r2SCAN+rVV10 predicts that a surface O atom (bonded to H and Si, and to Ga of the adsorbate; donating an H bond to O; 0.1 Å below the adsorbate-free surface's top heavy atom) beside intact adsorbed GaCl3 on amorphous SiO₂ surface at a coverage of 4.1 OH per nm² (adsorbed at an areal density of 0.69/nm²) (remark: one small patch, and a learned potential made the glass; the surface is metastable, as it has a lower form) has a d(O–H) of 1.02 Å, a d(O–Si) of 1.65 Å, an O–Ga bond length to the adsorbate of 1.99 Å and a H···A contact length of the donated hydrogen bond (A = O) of 1.50 Å. r2SCAN+rVV10 predicts that a surface O atom (bonded to H and 2 Al, and to Hf of the adsorbate; donating 2 H bonds to O; 0.1 Å above the adsorbate-free surface's top heavy atom) beside the adsorbed product of the step O-H* + HfBr4 → O-HfBr3* + HBr on hydroxylated α-Al₂O₃(0001) termination with 15.3 μ-OH/nm² (adsorbed at an areal density of 0.73/nm²) (remark: the product may have lower forms) has a d(O–H) of 0.98 Å, a distance from O to its nearest bonded Al neighbour of 1.86 Å, an O-Al bond length (max) of 2.09 Å, an O–Hf bond length to the adsorbate of 2.24 Å and a closest H···O contact among donated hydrogen bonds of 2.00 Å.